Calculated properties

Task: estimate the PET-MAD (a learned potential, unrelaxed) result for interstitial carbon occupying a film void with no near neighbours (site 1) in model 17 of the amorphous Ti0.50(Si,Ge)0.50-on-Si0.5Ge0.5 contact.
Answer: segregation energy from the bulk 2.56 eV

Task: estimate the HSE06 + SOC result for In for Si in plane 3 (site 4, with 4 Si as neighbours) at a contact of amorphous Ti0.62Si0.38 on Si, sample 2.
Answer: segregation energy from the bulk -1.17 eV and shift of the electron barrier 0.263 eV

Q: What does HSE06 + SOC give for P for Si in the film (site 4, with 5 Ti and 3 Si as neighbours) at a contact of amorphous Ti0.50Si0.50 on Si, sample 14?
A: The segregation energy from the bulk is -0.983 eV and the shift of the electron barrier is 0.013 eV.

Task: estimate the PET-MAD (a learned potential, unrelaxed) result for wide model 2 of the a-Ti0.50(Si,Ge)0.50/Si0.5Ge0.5 interface with S_Ge in plane 3 (site 5, first shell of 1 Ge and 3 Si).
Answer: segregation energy from the bulk -0.29 eV

Q: What does r²SCAN (VASP, relaxed) give for Al in a void of the film (site 1, with 2 Ti and 6 Si as neighbours) at a contact of amorphous Ti0.50Si0.50 on Si, wide sample 3?
A: The segregation energy from the bulk is -0.588 eV, the shift of the electron barrier is 0.0135 eV and the volume added by the dopant is 16.7 Å³.

Q: What does PET-MAD (a learned potential, unrelaxed) give for the amorphous Ti0.50(Si,Ge)0.50 contact to Si0.5Ge0.5 with Si replaced by As at film site 6 (neighbouring atoms 2 Ti, 2 Ge and 1 Si, wide sample 6)?
A: The segregation energy from the bulk is -0.762 eV.

Task: estimate the HSE06 (our DFT code, unrelaxed) result for P for Si in plane 5 (site 1, with 1 Ge and 3 Si as neighbours) at a contact of amorphous Ti0.33(Si,Ge)0.67 on Si0.5Ge0.5, sample 4.
Answer: segregation energy from the bulk -0.0805 eV and shift of the electron barrier -0.921 eV

Q: What does HSE06 + SOC give for the In-doped a-Ti0.62(Si,Ge)0.38/Si0.5Ge0.5 interface (sample 3, dopant on Si site 1 in layer 1, coordination 3 Ti + 2 Ge + 1 Si)?
A: The segregation energy from the bulk is -1.25 eV and the shift of the electron barrier is -0.0839 eV.

Task: estimate the r²SCAN (VASP, relaxed, k points: 4, spin orbit: False) result for Si-site Sb at the junction of amorphous Ni0.50Si0.50 with Si (sample no. 4, layer 1, site no. 1, local environment: 1 Ni, 3 Si).
Answer: segregation energy from the bulk -0.995 eV, shift of the electron barrier -0.276 eV and volume added by the dopant 6.76 Å³

Task: estimate the PET-MAD (a learned potential, unrelaxed) result for Al for Ge in plane 2 (site 1, with 2 Ge and 2 Si as neighbours) at a contact of amorphous Ti0.50(Si,Ge)0.50 on Si0.5Ge0.5, sample 2.
Answer: segregation energy from the bulk -0.427 eV

Q: What does r²SCAN (VASP, relaxed) give for the Si-site Se impurity in the amorphous overlayer of Ti0.50(Si,Ge)0.50/Si0.5Ge0.5 contact sample #22 (site #2, neighbors Ti ×5, Ge ×2, Si ×1)?
A: The segregation energy from the bulk is -2.50 eV, the shift of the electron barrier is 0.0833 eV and the volume added by the dopant is -0.514 Å³.

Q: What does r²SCAN (VASP, relaxed) give for substitutional Sb on Si site 1 of plane 2, with 4 Si nearest neighbors, in sample 4 of an amorphous Co0.50Si0.50 contact to Si?
A: The segregation energy from the bulk is -0.739 eV, the shift of the electron barrier is -0.341 eV and the volume added by the dopant is 7.54 Å³.

Task: estimate the r²SCAN (VASP, relaxed) result for Sb for Si in plane 1 (site 1, with 1 Ti, 2 Ge and 2 Si as neighbours) at a contact of amorphous Ti0.50(Si,Ge)0.50 on Si0.5Ge0.5, wide sample 3.
Answer: segregation energy from the bulk -0.54 eV, shift of the electron barrier -0.0322 eV and volume added by the dopant 11.2 Å³

Q: What does r²SCAN (VASP, relaxed, spin orbit: False) give for Si-site Sb at the junction of amorphous Ti0.50Si0.50 with Si (sample no. 14, layer 2, site no. 2, local environment: 2 Ti, 3 Si)?
A: The segregation energy from the bulk is -0.643 eV, the shift of the electron barrier is -0.0365 eV and the volume added by the dopant is 20.9 Å³.

Q: What does r²SCAN (VASP, relaxed) give for Se substituting for Si in the film (site 3, 6 Ti and 1 Si neighbors) of the amorphous Ti0.50Si0.50/Si contact (wide sample 8)?
A: The segregation energy from the bulk is -2.70 eV, the shift of the electron barrier is -0.00536 eV and the volume added by the dopant is 2.31 Å³.

Task: estimate the r²SCAN (VASP, relaxed) result for Ga_Si on the film side of the a-Pt0.50Si0.50/Si contact (sample 3, site 10, coordinated by 5 Pt).
Answer: segregation energy from the bulk -1.13 eV, shift of the electron barrier 0.00555 eV and volume added by the dopant 0.752 Å³

Q: What does r²SCAN (VASP, relaxed) give for C for Si in plane 4 (site 1, with 4 Si as neighbours) at a contact of amorphous Ti0.50Si0.50 on Si, wide sample 5?
A: The segregation energy from the bulk is -0.257 eV, the shift of the electron barrier is 0.00977 eV and the volume added by the dopant is -15.4 Å³.

Task: estimate the r²SCAN (VASP, relaxed) result for Sn for Si in plane 2 (site 3, with 4 Si as neighbours) at a contact of amorphous Zr0.50Si0.50 on Si, sample 1.
Answer: segregation energy from the bulk -0.17 eV, shift of the electron barrier -0.0112 eV and volume added by the dopant 8.39 Å³

Task: estimate the HSE06 + SOC result for B substituting for Ge in the film of an amorphous Ti0.50(Si,Ge)0.50 contact on Si0.5Ge0.5 (site 1, 5 Ti and 1 Ge neighbors, sample 13).
Answer: segregation energy from the bulk -0.252 eV and shift of the electron barrier 0.152 eV

Q: What does PET-MAD (a learned potential, unrelaxed) give for substitutional B on Si site 2 of plane 4, with 4 Si nearest neighbors, in sample 1 of an amorphous Ti0.50Si0.50 contact to Si?
A: The segregation energy from the bulk is -0.14 eV.

Q: What does r²SCAN (our DFT code, unrelaxed, spin orbit: False) give for substitutional Sb on Si site 1 of plane 5, with 4 Si nearest neighbors, in sample 2 of an amorphous Zr0.50Si0.50 contact to Si?
A: The segregation energy from the bulk is -0.15 eV and the shift of the electron barrier is -0.890 eV.

Q: What does r²SCAN (our DFT code, on VASP's structure) give for a-Ti0.50Si0.50/Si contact sample #3 with Si-site S in the film (site #5, neighbors 8 × Ti, 1 × Si)?
A: The segregation energy from the bulk is -2.97 eV and the shift of the electron barrier is 0.149 eV.

Task: estimate the HSE06 + SOC result for the Ga_Si defect coordinated to 2 Ge and 2 Si at site 1 in plane 1 of Si0.5Ge0.5/a-Ti0.50(Si,Ge)0.50 junction sample 13.
Answer: segregation energy from the bulk -0.432 eV and shift of the electron barrier 0.110 eV

Q: What does PET-MAD (a learned potential, unrelaxed) give for substitutional As on Si site 1 of plane 3, with 4 Si nearest neighbors, in sample 14 of an amorphous Ti0.50Si0.50 contact to Si?
A: The segregation energy from the bulk is 0.195 eV.

Task: estimate the r²SCAN (our DFT code, unrelaxed) result for P for Si in plane 2 (site 4, with 1 Ni, 2 Ge and 2 Si as neighbours) at a contact of amorphous Ni0.50(Si,Ge)0.50 on Si0.5Ge0.5, sample 4.
Answer: segregation energy from the bulk -0.871 eV and shift of the electron barrier -0.242 eV

Q: What does PET-MAD (a learned potential, unrelaxed) give for Si-site Sn at the junction of amorphous Ni0.50Si0.50 with Si (sample no. 4, layer 1, site no. 1, local environment: 1 Ni, 3 Si)?
A: The segregation energy from the bulk is -0.0665 eV.

Task: estimate the PET-MAD (a learned potential, unrelaxed) result for P in a void of the film (site 2, with 3 Zr and 3 Si as neighbours) at a contact of amorphous Zr0.50Si0.50 on Si, sample 2.
Answer: segregation energy from the bulk -0.0159 eV

Task: estimate the PET-MAD (a learned potential, unrelaxed) result for Sn substituting for Si in the film (site 10, 4 Ti and 3 Si neighbors) of the amorphous Ti0.50Si0.50/Si contact (wide sample 10).
Answer: segregation energy from the bulk -0.68 eV

Task: estimate the HSE06 + SOC result for substitutional Sn on Si site 1 (3 Ge and 1 Si neighbours) in plane 2 of the a-Ti0.50(Si,Ge)0.50/Si0.5Ge0.5 contact (wide sample 1).
Answer: segregation energy from the bulk -0.0539 eV and shift of the electron barrier -0.021 eV

Q: What does PET-MAD (a learned potential, unrelaxed) give for Si-site P at the junction of amorphous Pt0.50Si0.50 with Si (sample no. 2, layer 1, site no. 1, local environment: 2 Pt, 2 Si)?
A: The segregation energy from the bulk is -0.383 eV.

Q: What does r²SCAN (VASP, relaxed) give for Sb_Si on the film side of the a-Pt0.50Si0.50/Si contact (sample 2, site 1, coordinated by 4 Pt)?
A: The segregation energy from the bulk is -0.552 eV, the shift of the electron barrier is -0.0867 eV and the volume added by the dopant is 5.12 Å³.

Task: estimate the PET-MAD (a learned potential, unrelaxed) result for substitutional P on Si site 1 of plane 3, with 4 Si nearest neighbors, in sample 3 of an amorphous Co0.50Si0.50 contact to Si.
Answer: segregation energy from the bulk -0.269 eV